Simulation summary

| compound | theory | interface separation energy [J/m²] | minimum interfacial distance [Å] | V$_{CPD}$ [eV] |
|---|---|---|---|---|
| LuMg(100) with a ZrN(100) overlayer | r2SCAN+rVV10 | 2.18 | 2.31 | -1.09 |